Simulation summary

According to PBE0, a nitrogen interstitial paired with a nitrogen interstitial in monoclinic HfO2 (remark: the host may rearrange around N_i–N_i(-4); N_i–N_i(-4) may not be converged) has a transition level above valence band (-2/-4) of 4.39 eV.